Simulation summary

- P21/c XeF4(10-2) on F-43m GaAs(110): r²SCAN+rVV10 with HSE06 band edges valence band lineup (film measured from the substrate) -3.03 eV, conduction band lineup (film measured from the substrate) 0.312 eV
- spinel ZnAl₂S₄(100)/rhombohedral Al₂O₃(01-12) interface: r²SCAN+rVV10 with HSE06 band edges valence band lineup (film measured from the substrate) 2.32 eV, conduction band lineup (film measured from the substrate) -2.47 eV